Simulation summary

Crystal	Space group	Case	Functional	Remark	Result
quartz (SiO2)	P3_221, trigonal	Au at an interstitial site (Au_i), in the lowest form on its migration path	PBEsol	a rival form or path lies close; not checked against measurements	lowest eigenvalue of the elastic dipole tensor in charge state +1, with the Fermi level at the VBM (positive for lattice expansion) 2.1 eV; intermediate principal component of the defect elastic dipole in charge state +1, Fermi energy at the valence-band maximum, positive for a defect that expands the host 2.8 eV; P_max(q = +1, E_F = E_VBM), largest eigenvalue of the elastic dipole tensor (positive = expansion) 5.4 eV
three-coordinated Si dangling-bond site (all three neighbours Si) near the interface of HfO2/SiO2 on a Si(001) substrate	-	0.6 Å into the Si from interface 4, the lower (001) face of Si against SiO2, total charge 0, reaction: Si-H → bare Si + H on a nearby anion	HISS + transition-state theory with a kT/h prefactor	one path at one site in one model; the same calculation in HSE06 missed its lab check	log₁₀ of the forward reaction rate (s⁻¹) including zero-point energy at 125 °C -18.7; log₁₀ of the forward reaction rate (s⁻¹) including zero-point energy at 400 °C -5.5
C2H4 on an initially clean (110) surface of NiAl	-	coverage 1.08 per nm², intact	r2SCAN+rVV10	-	E_def,surf 0.35 eV; deformation energy of the adsorbate 0.68 eV; interaction energy between the distorted adsorbate and distorted surface -1.66 eV; E_ads,nl (nonlocal dispersion part of the adsorption energy) -0.23 eV; ΔZPVE upon adsorption 0.05 eV; highest-frequency harmonic mode of the adsorbate 3182 cm-1
gas-phase dissociation HfH(NMe2)2 → HfH(NMe2) + NMe2	-	-	r2SCAN-D4//ωB97X-D3(BJ)	not checked against measurements; the spin-orbit correction may lower a closed shell slightly too much	bond cleavage energy at 0 K 4.05 eV
decomposition of surface-bound CH2 to surface-bound CH and hydrogen adatom on Ni(111)	-	-	rev-vdW-DF2	-	d_TS(C-H), breaking bond 1.67 Å; rigid-slab imaginary frequency at the first-order saddle point, given as a positive number 733 cm-1; net QTAIM charge on the adsorbate in the transition state -0.40 e; zero-point energy correction to the forward activation energy -0.08 eV
Pca2_1 HfO2 (100) slab in vacuum (6 cation layers)	-	polar axis c, at -1.5% biaxial strain, bare	r2SCAN+rVV10	not checked against measurements	bulk in-plane stress parallel to the 4.94 Å cell axis at the film's strain (negative if compressive) -6.67 GPa; transverse in-plane stress in an equally strained bulk crystal (⊥ to the cell's 4.94 Å side, tension taken as positive) -6.82 GPa; magnitude of the in-plane shear stress along the 4.94 Å cell edge in the bulk crystal at the same strain 0.02 GPa; in-plane surface stress τ in the direction of the 4.94 Å cell vector (positive in tension) 1.12 N/m; transverse surface stress (90° to the 4.94 Å cell axis, tensile > 0) 0.78 N/m; absolute value of the shear surface stress τ_xy with x parallel to the 4.94 Å lattice vector 5.57 N/m
Si2N2O	Cmc21	B on Si's site next to interstitial H, charge 0, atom: B with 3 N at 1.48 to 1.49 Å, part of the defect	PBEsol ΔSCF on r2SCAN geometries	such values missed their lab check, which had only other elements	B 1s core-level shift with respect to B_Si in the -1 charge state 0.32 eV
amorphous indium gallium zinc oxide with an atomic ratio of In:Ga:Zn = 4:2:3	-	O atom (bonded to 1 Ga and 2 Zn; 3.87 Å from the defect) at interstitial H (charge -1; as H on metal; nearest metals Ga at 1.8 Å, In at 1.8 Å, Zn at 2.5 Å, In at 2.8 Å and Ga at 2.8 Å)	LAK on r2SCAN geometries	such values missed their lab check; a learned potential made the glass; usually not the lowest form at this charge	¹⁷O quadrupolar coupling constant C_Q 4.67 MHz